Computed values

VSi₂(101̄2) slab (P6₂22), outer planes as cut: VSi/Si/Si2/Si at depths of 0.0/0.4/0.8/1.3 Å; r2SCAN+rVV10//rev-vdW-DF2 (remark: not checked against measurements); work function Φ 4.59 eV; vs lab value: VSi2 (P6222): work function = 3.2 eV (298 K)
Al(CH₃)₃ adsorbed on the mixed aluminum/nickel-terminated (110) face of NiAl already covered with 3.2 CH₂CHCH₂ species per square nanometer, slab area 0.94 × 10⁻¹⁴ cm² per cell; RPBE//rev-vdW-DF2 (remark: the same calculation in rev-vdW-DF2 missed its lab check on clean surfaces); energy of adsorption (negative = exothermic) 0.91 eV
InGaZnO₄ (P2/m), (Al_Ga + V_Ga) complex, Ga and Zn ordered in rows, charge -2, spin 1/2, about Cs symmetry, nucleus: O with 1 Al at 1.83 Å and 2 Zn at 2.08 Å, with the most spin; DD-PBE0 on HSE06 geometries; ¹⁷O Fermi contact term -57.3 MHz; ¹⁷O dipolar hyperfine coupling T (A∥ = a_iso + 2T) -120 MHz; ¹⁷O quadrupolar coupling constant CQ -11.8 MHz; N↑ − N↓ in the atom's Voronoi cell 0.786 electrons
a vacancy of Pt beside a vacancy of Se in free-standing monolayer 1T-PtSe2; HSE06 (remark: depends on the cell's size; not checked against measurements); binding energy Eb for neutral defects (isolated defects minus complex) 1.18 eV